Simulation summary

crystal & space group & theory & result & lab value \\
\hline
Nb2Sr3O7 & #139 & r²SCAN+rVV10 & ρ 5.59 g/cm3; energy above the convex hull of competing phases 8 meV/atom; energy of cohesion 6.41 eV/atom; DOS at EF 0.21 per eV per atom & - \\
NbRbB2O6 & #36 & r²SCAN & ρ 3.20 g/cm3; energy above the convex hull of competing phases 87 meV/atom; energy of cohesion 6.28 eV/atom & - \\
copper bismuth oxide (Bi2CuO4) & #130 & r²SCAN+U & ρ 8.57 g/cm3; energy above the convex hull of competing phases -29 meV/atom & density 8.56 g/cm³ \\
MgSi2O5 & Cmme & r²SCAN & ρ 2.27 g/cm3; energy above the convex hull of competing phases 45 meV/atom; energy of cohesion 6.16 eV/atom & - \\
MoTaSn4Ti14O40 & #2 & r²SCAN & ρ 5.22 g/cm3; energy above the convex hull of competing phases 36 meV/atom; energy of cohesion 6.36 eV/atom & - \\
Nb3NdO9 & #33 & r²SCAN & ρ 6.03 g/cm3; energy above the convex hull of competing phases 8 meV/atom & - \\
AlFe4Si & #156 & r²SCAN & ρ 6.62 g/cm3; energy above the convex hull of competing phases 83 meV/atom; energy of cohesion 4.64 eV/atom; DOS at EF 0.76 per eV per atom & - \\
Zn5In2Sn5N12 & Cm & r²SCAN+rVV10 & ρ 6.64 g/cm3; energy above the convex hull of competing phases 35 meV/atom; energy of cohesion 3.81 eV/atom & - \\
RhNi3 & #221 & r²SCAN & ρ 10.03 g/cm3; energy above the convex hull of competing phases 17 meV/atom; energy of cohesion 4.83 eV/atom; DOS at EF 1.12 per eV per atom & - \\
PdNiBaGe2 & #119 & revTPSS & ρ 7.23 g/cm3; DOS at EF 0.68 per eV per atom & - \\
V6FeCoN8 & #156 & r²SCAN & ρ 6.56 g/cm3; energy above the convex hull of competing phases 57 meV/atom; energy of cohesion 5.72 eV/atom; DOS at EF 0.23 per eV per atom & - \\
Bi3SbS6 & #6 & r²SCAN+rVV10 & ρ 6.04 g/cm3; energy above the convex hull of competing phases 29 meV/atom; energy of cohesion 3.28 eV/atom & - \\
ordered Hf1.5Zr0.5O3 & #35 & LDA & ρ 11.31 g/cm3; energy above the convex hull of competing phases 28 meV/atom; DOS at EF 0.15 per eV per atom & - \\
anilite (Cu7S4) & - & r²SCAN+rVV10 & ρ 5.78 g/cm3; energy above the convex hull of competing phases 10 meV/atom; energy of cohesion 3.98 eV/atom; DOS at EF 0.38 per eV per atom & density 5.68 g/cm³ (anilite, calculated from X-ray cell) \\
CsSc4GeN3 & Cmcm & r²SCAN & ρ 4.32 g/cm3; energy above the convex hull of competing phases 143 meV/atom; energy of cohesion 5.40 eV/atom; DOS at EF 0.05 per eV per atom & - \\
AlSi29C29N & #8 & r²SCAN & ρ 3.22 g/cm3; energy above the convex hull of competing phases 26 meV/atom; energy of cohesion 6.39 eV/atom & - \\